Simulation summary

r2SCAN predicts that an ordered alloy with B substituting for 1 of 4 Al atoms in AlN [No. 186] (wurtzite structure, neutral Al3BN4 cell of symmetry Cm, B fills whole (0001) planes, in tension along [0001], other stresses relaxed) (remark: the cell distorts with no load, and only one orientation of that was followed; B has broken a bond, so the cell is no longer wurtzite) has a true tensile stress (at 15% tensile strain) of 53.4 GPa, a true tensile stress (at 17.5% tensile strain) of 54.4 GPa, a true tensile stress (at 18.8% tensile strain) of 53.8 GPa and a true tensile stress (at 20% tensile strain) of 51.7 GPa.

PBEsol (partly with r2SCAN force constants) + T-matrix and Boltzmann transport predicts that N_O in corundum-type Ga₂O₃ (q = +5, N relaxed off-site to a vacancy–interstitial-like geometry, no electron–phonon scattering, defect density 1e20 cm⁻³, isotropic average) (remark: the same calculation in r2SCAN missed its lab check on dopants that give free carriers; the defect's scattering is probably a little low) has a lattice thermal conductivity at 200 K of 13.6 W/(m K), a lattice thermal conductivity at 400 K of 7.73 W/(m K) and a lattice thermal conductivity at 600 K of 5.63 W/(m K).

r2SCAN+rVV10 predicts that a surface Hf atom (bonded to 6 O, and to N of the adsorbate; 1.5 Å below the adsorbate-free surface's top heavy atom) beside reacted Al(NMe2)3 (turned into C6H19AlN3 (with H from the slab, on Hf and O)) on non-crystalline HfO₂ carrying 6.7 OH per nm² of surface (adsorbate coverage of 0.84 per nm²) (remark: one small patch, and a learned potential made the glass; other products may be lower) has a shortest bond length Hf-O of 2.02 Å, a longest bond length Hf-O of 2.24 Å and a bond length Hf-N (to the adsorbate) of 2.52 Å.

harmonic transition-state theory on RPBE//rev-vdW-DF2 predicts that the SiH₂I₂* → SiHI₂* + H* elementary reaction on Si-terminated PtSi ((011) facet, axes b < a < c) with an I precoverage of 6.3 per nm² (slab cell with a surface area of 1.58 nm²) (remark: the surface itself rearranges) has a log10 of the backward rate constant in s⁻¹ (300 °C, per site at unit coverages) of 2.6.

r2SCAN on r2SCAN+rVV10 geometries gives an O atom (in H5O3Si2; bonded to H and O; accepting an H bond from O, donating an H bond to O) of the adsorbed product of the step O-SiH2(SiH3)* + O3 → O-SiH(SiH3)(OOOH)* (earlier: Si3H8 binds at O-H and loses SiH3 as SiH4) on α-cristobalite SiO₂(101) slab with single (Q3) silanols at a coverage of 4.9 nm⁻² (adsorbate coverage of 0.61 per nm²) (remark: the product may have lower forms) a Bader charge of O (ground state) of -0.63 e.

r2SCAN predicts that an O atom (neighbours Zn at 2.06 Å (which has 4 O), Zn at 2.08 Å (4 O), In at 2.13 Å (4 O), In at 2.17 Å (5 O); 2.64 Å from the defect) at an O vacancy holding one H (charge +1; as H on metal; the missing O was bonded to 1 In and 3 Zn; nearest metals Zn at 1.7 Å, Zn at 2.2 Å, In at 2.2 Å, Zn at 2.5 Å and Zn at 3.2 Å) in amorphous In-Zn mixed oxide with a molar In-to-Zn ratio of 1:3 (remark: such values missed their lab check; a learned potential made the glass) has a quadrupole coupling C_Q of ¹⁷O of 2.33 MHz and a field-gradient asymmetry η of 0.46.

ωB97M-V/SMD//B3LYP-D4 with 12 explicit outer waters predicts that aqueous [Hf(C6H4NO2)(OH)3(H2O)2] (capped octahedral, singlet, ligand bound by 1 carboxyl O and 1 ring N; ligand, in any protonation state: picolinate) has a total intrinsic atomic orbital charge on the outer waters of -0.14 e.

harmonic transition-state theory on rev-vdW-DF2 predicts that the reaction Rh(MeCp)(chd)* + O* → Rh(chd)* + cyclo[C(CH3)(O)CHCHCHCH]* on Rh(211) precovered with 7.9 O per nm² (1.78 nm² cell, chd: 1,3-cyclohexadiene) (remark: this method missed its lab check on clean surfaces' barriers; the layer rearranges into a higher form than its reference, and a lower one may exist; an adsorbate's ring lies on the surface, and has nearly left its metal; the barrier may be too high, as the path starts above the reactants' lowest state; the barrier may be too low, as DFT didn't follow the whole path; DFT didn't follow the whole path; may be too fast, as any rise to the separated fragments isn't counted) has a log10 of the forward rate constant in s⁻¹ (200 °C, per site at unit coverages) of -11.5, a log10 of the forward rate constant in s⁻¹ (300 °C, per site at unit coverages) of -7.3 and a log10 of the forward rate constant in s⁻¹ (400 °C, per site at unit coverages) of -4.4.

RPBE gives Ru at a Ni site of the [001] Σ5 (210) symmetric tilt grain boundary in C1 (CaF2-type) NiSi₂ (solute coverage of one atom per 1.30 nm²) (remark: not checked against measurements; the cut leaves faces that lie above the crystal's plain ones) a Rice-Wang change in the work of separation per solute atom (negative if embrittling) (solute at its most stable site on either fracture surface) of 0.55 eV.

PBEsol ΔSCF on r2SCAN geometries predicts that an added F atom (bonded to 1 Ti at 2.08 Å and 2 Zr at 2.14 to 2.64 Å; 2.0 Å into the monoclinic ZrO2(010) from the electrode's outer plane) at F on O's site (2.0 Å into the monoclinic ZrO2(010) from the electrode's outer plane) in a stack of TiN(001)/m-ZrO₂(010)/TiN(001) stack with 5.5 extra O atoms per nm² (remark: atoms' shifts narrowly missed their lab check; one small model of the interface; the oxide's binding energies are probably too high) has a core-level F 1s binding energy (from the Fermi level, calibrated to one measured line) of 685.14 eV.

r2SCAN gives N_O–Si_Y in bixbyite Y₂O₃ (charge 0, C1 symmetry, local vibrational mode: the 4th highest of 4, mainly a stretch of O-Si) a share of the mode's kinetic energy (on an O 1.73 Å from the defect's Si) of 0.33, a share of the mode's kinetic energy (on the defect's Si) of 0.27, a share of the mode's kinetic energy (on a nearby O) of 0.09, a share of the mode's kinetic energy (on the defect's N) of 0.04, a share of the mode's kinetic energy (on an O 1.72 Å from the defect's Si) of 0.04 and a share of the mode's kinetic energy (on an O 3.03 Å from the defect's N) of 0.02.

HSE06 predicts that Si_Zr–Oᵢ in baddeleyite (ZrO₂) (charge -1, spin 1/2, about C1 symmetry, nucleus: Zr with 8 O at 2.07 to 2.40 Å, 2.26 Å from the atom with the most spin) (remark: this charge is never the stable one; the isotropic part lacks core polarization) has an axial ⁹¹Zr hyperfine coupling b (A∥ = a + 2b) of 0.38 MHz.

PBEsol predicts that P42/nmc tetragonal Hf₀.₅Zr₀.₅O₂, Sr on 3.12% of cation sites, compensating O vacancies on 1.56% of O sites (in-plane lattice fixed to the polar phase's (001) plane at 0% biaxial strain, most stable orientation of this phase, one Zr₁₆Hf₁₅SrO₆₃ special quasirandom structure) (remark: the same calculation in r2SCAN+rVV10 missed its lab check; the tetragonal cell is distorted, and is tetragonal only on average) has an energy relative to the polar Pca21 film of 36.2 meV per formula unit.

collision-limit rate theory on ωB97M-V//ωB97X-D3(BJ) gives the gas-phase protolysis MoO(NH2)3Cl + NH3 → MoO(NH2)4 + HCl (remark: this method missed its lab check on rates; no saddle was found, and the real rate may be far lower) a log10 of an upper bound on the reaction probability per collision (100 °C, high-pressure limit) of -14.4, a log10 of an upper bound on the reaction probability per collision (200 °C, high-pressure limit) of -11.4, a log10 of an upper bound on the reaction probability per collision (300 °C, high-pressure limit) of -9.4 and a log10 of an upper bound on the reaction probability per collision (400 °C, high-pressure limit) of -8.0.

optB88-vdW//rev-vdW-DF2 predicts that the SiH₃CH₃* → SiH₂CH₃* + H* elementary reaction on Si-terminated IrSi ((011) facet, axes b < a < c) with an F precoverage of 5.1 per nm² (slab cell with a surface area of 1.57 nm²) (remark: the same calculation in rev-vdW-DF2 missed its lab check on clean surfaces' barriers) has a reverse activation barrier from the separately adsorbed products of 1.53 eV.

TASK on r2SCAN geometries predicts that C-doped AlP (F-43m, 6.25% of P sites substituted, 1.5×10²¹ cm⁻³) (periodically repeated neutral dopants, lattice constants fixed at the undoped r2SCAN values, no SOC) (remark: not checked against measurements) has a number of free holes per dopant of 1.

PBEsol on HSE06 geometries predicts that Hf_In–Fᵢ in cubic In₂O₃ (charge +1, spin 1/2, on the In site with 6 O at a mean 2.19 Å, about C1 symmetry, nucleus: In with 6 O at 2.11 to 2.34 Å, 2.34 Å from the atom with the most spin) (remark: a lower, rearranged state exists; the isotropic part lacks core polarization) has an isotropic ¹¹⁵In hyperfine coupling a of -48.2 MHz and an axial ¹¹⁵In hyperfine coupling b (A∥ = a + 2b) of -1.11 MHz.

r2SCAN gives CoSi [No. 198] (B20 structure, tension along [100], transverse stresses relaxed) a Young's modulus (at small strain) of 331 GPa.

r2SCAN gives the recoil ejection of SiHCl from the surface of (2×1)-reconstructed Si₀.₅Ge₀.₅(100) surface with one H bonded to each dimer atom and 3.3 HCl per nm² added afterward (surface-normal impulse toward the vacuum on all of SiHCl, linked to the slab by 2 Si–Ge bonds, its Si located 3.49 Å below the uppermost atom, 1.22 nm² cell at 0 K) (remark: not checked against measurements) a frozen-atom removal energy (to take neutral SiHCl far away with every atom frozen) of 4.04 eV.

RPBE gives a regular Si–O bond near the interface of orthorhombic-phase Hf₀.₅Zr₀.₅O₂(100) on amorphous SiO₂ (0.6 Å into the amorphous SiO2 from interface 1, total charge 0, reaction: among the atoms of Si-O + NH3, a step that breaks Hf-O, Hf-O and N-H and forms Hf-O and O-H) (remark: one path at one site in one model; a more direct path may be much lower; not checked against measurements) an energy of the transition state relative to the neutral site alone and NH3 in the gas of 1.87 eV.

r2SCAN gives Cl on O's site next to Mg on Al's site in alpha-Al2O3 [R-3c] (charge 0) a Bader charge of O (one atom 4.7 Å from the defect's centre) of -1.67 e and a Bader charge of O (one atom 5.0 Å from the defect's centre) of -1.67 e.

transition-state theory on r2SCAN+rVV10 predicts that the reaction N-SiH2(NEt2)* + NH3 + NH3 → N-SiH2(NH2)* + HNEt2 + NH3 (co-reactant's ligand exchange; following N-H* + SiH2(NEt2)2 → N-SiH2(NEt2)* + HNEt2; the grafted Si is bonded to one NH of the surface) on β-Si₃N₄(0001) with NH₂ at 6.0 × 10¹⁴ cm⁻² and NH at 6.0 × 10¹⁴ cm⁻² (A_cell = 1.50 nm²) (remark: this method missed its lab check on barriers) has a log10 of the rate constant of crossing the barrier in s⁻¹ (from the adsorbed state, 100 °C) of -5.7, a log10 of the rate constant of crossing the barrier in s⁻¹ (from the adsorbed state, 200 °C) of -2.8, a log10 of the rate constant of crossing the barrier in s⁻¹ (from the adsorbed state, 300 °C) of -1.0 and a log10 of the rate constant of crossing the barrier in s⁻¹ (from the adsorbed state, 400 °C) of 0.3.

r2SCAN+rVV10 gives the etch step *TiF + *O + HF(g) + H2O(g) → *TiF-F + *O-H + H2O(g) (HF splitting its H-F bond over TiF and O, with H2O as the proton's relay) on surface-fluorinated rutile TiO₂(110) with F coverages of 5.2 nm⁻² (terminal) and 5.2 nm⁻² (bridging) (1.15 nm² slab cell) (remark: not checked against measurements; a better way to the gas may need less; sensitive to the slab's thickness; the product is barely a minimum; the surface is metastable, as it has a lower form) a desorption energy of the gaseous product of 0.70 eV.

DD-PBE0 on HSE06 geometries gives Sr_Hf–Ti_Hf in HfZrO₄ [No. 7] (polar orthorhombic phase, Hf and Zr in alternate (001) planes, charge -1, spin 1/2, about C1 symmetry, nucleus: Sr with 8 O at 2.33 to 3.02 Å, part of the defect, 2.33 Å from the atom with the most spin) (remark: this charge is never the stable one) a net spin on the atom (in its Voronoi cell) of 0.021 electrons.

HSE06 on r2SCAN geometries gives InSb (F-43m) with S replacing 3.12% of the Sb atoms (4.5×10²⁰ cm⁻³) (periodic doping, neutral charge state, lattice vectors held at pristine r2SCAN+rVV10 values, SOC off) (remark: not checked against measurements) a dopant scattering potential for electrons (rms matrix element times cell volume, between states 0.83 Å⁻¹ apart and 0.74 eV from the band edge) of 320 eV Å³.

PBE0-D3(BJ) on r2SCAN+rVV10 geometries gives the reaction Hf-O + H2S → Hf-SH + H-O of one molecule with one Hf-O bond in amorphous HfSiO4 (lowest found in a search over such bonds) (remark: the same calculation in r2SCAN+rVV10 missed its lab check on reaction energies; a learned potential made the glass; the search is unsure in glasses with a metal; the attacked bond doesn't fully break) a reaction energy (from the free gas and the empty glass, negative if favourable) of -1.23 eV.

r2SCAN-D4//ωB97X-D3(BJ) gives the gas-phase ligand exchange Rh(hfac)(CO)2 + AlH(CH3)2 → RhH(CO)2 + Al(hfac)(CH3)2 (hfac: hexafluoroacetylacetonate) (remark: not checked against measurements) a reaction enthalpy at 298 K of -81.9 kJ/mol.

HSE06 on r2SCAN+rVV10 geometries predicts that rock salt AlN with Y on 8.33% of the cation sites (stress-free, one quasi-random Al44Y4N48 cell) (remark: the same calculation in r2SCAN+rVV10 missed its lab check) has an energy relative to the wurtzite phase of 300.1 meV per formula unit.

RPBE//r2SCAN+rVV10 gives the removal of one surface atom as GaF3(g) on GaN(101̄0) whose top Ga and N atoms each bear one F and one H respectively, after adsorbing 4.1 HF per nm² (0.99 nm² slab cell) (remark: not checked against measurements; a rebuilt layer, which a real surface needn't reach; an upper bound) a removal energy (at the easiest site found, with any ligands taken from the surface) of 1.12 eV.

PBE0-D3(BJ)/SMD//B3LYP-D4 gives the Si-Cl cleavage reaction between the OH⁻ anion and halogen-etched silicon in aqueous media (cluster model: Si(SiH₃)₃-Cl) (adduct-free direct pathway, 1 M etchant, 6 added explicit waters) (remark: this method missed its lab check; the change with temperature is unreliable; rough, as its top isn't a saddle) a log10 of the Eyring rate per bond in s⁻¹ (80 °C, 1 mol/L of etchant) of 6.9.

transition-state theory on rev-vdW-DF2 predicts that a single Ge adatom on Ge(100)-(2×1), with one H on each dimer atom (remark: the same calculation in r2SCAN+rVV10 missed its lab check on barriers; the prefactor is assumed, and may be tenfold off) has a rate per path of hopping in the second easiest direction (25 °C) of 5.2e-10 s⁻¹, a rate per path of hopping in the second easiest direction (100 °C) of 1.8e-05 s⁻¹, a rate per path of hopping in the second easiest direction (250 °C) of 2.9 s⁻¹ and a rate per path of hopping in the second easiest direction (400 °C) of 2300 s⁻¹.

HSE06 predicts that an O vacancy near the interface of monoclinic ZrO2(001) on amorphous SiO2 (1.9 Å into the amorphous SiO2 from interface 2, at a site bonded to 2 Si) (remark: one site in one model; not converged with the cell's size; this method missed its lab check) has an effective correlation energy U (charge +1) of -3.24 eV.